compound  symmetry  case  functional  result
wurtzite AlSb  No. 186  +1.5% equibiaxial strain in (0001), other strain components zero  PBEsol  E_strain 5.165 meV per atom; mean in-plane normal stress in the tension-positive convention 1.863 GPa
ZrS2  -  sheet  PBE  computed smallest direct gap 1.684 eV